Simulation summary

r2SCAN gives Cd2FeMn7Ta2 in Pm (remark: doubtful: it includes the strain energy of another functional's geometry) an enthalpy of mixing ΔH_mix from the F-43m end members TaFe4Cd and TaMn4Cd of -1.646 meV per atom.
AM05 gives CdFe2Mn2Ta in C2 (remark: doubtful: it includes the strain energy of another functional's geometry) an enthalpy of mixing ΔH_mix from the F-43m end members TaFe4Cd and TaMn4Cd of 10.24 meV per atom.